Computed values

compound  symmetry  method  spectral reflectance R(λ) at 450 nm [%]  spectral reflectance R(λ) at 550 nm [%]  spectral reflectance R(λ) at 633 nm [%]  spectral reflectance R(λ) at 650 nm [%]
tetragonal TiPd<sub>12</sub>Cu<sub>3</sub>  #123  r²SCAN  60  64  69  69
cubic MgTaRu<sub>2</sub>  #225  r²SCAN  47  48  52  51
Hf2Ti4TaNb2  P-1  r²SCAN  58  59  60  60
Mg3In2Sn  Cmmm  r²SCAN  82  74  74  79
tetragonal Sc<sub>7</sub>Sn<sub>3</sub>N<sub>2</sub>  #139  r²SCAN  40  43  46  46
rhombohedral Mg<sub>3</sub>Ag<sub>4</sub>  #148  r²SCAN  78  62  75  78
monoclinic PdSn<sub>4</sub>As<sub>2</sub>  #12  r2SCAN+rVV10  52  53  53  53
monoclinic NiBiAs  #14  r²SCAN  62  61  61  61
monoclinic La<sub>2</sub>Zn<sub>2</sub>Al  #12  r²SCAN  59  61  59  59
tetragonal Zr<sub>8</sub>Rh  #139  r²SCAN  53  53  63  64
orthorhombic LaRuGa<sub>2</sub>  #62  r²SCAN  51  51  52  52
rhombohedral NaEuS<sub>2</sub>  #166  r²SCAN  13  10  14  15
Y2Ni3IrGa4  P-4m2  r²SCAN  51  55  58  58
monoclinic SrAu  #11  r²SCAN  32  52  62  62
tetragonal MgRh<sub>8</sub>  #139  r²SCAN  74  76  78  78
hexagonal Zr<sub>9</sub>Mo<sub>4</sub>Ir  #194  r²SCAN  57  58  62  63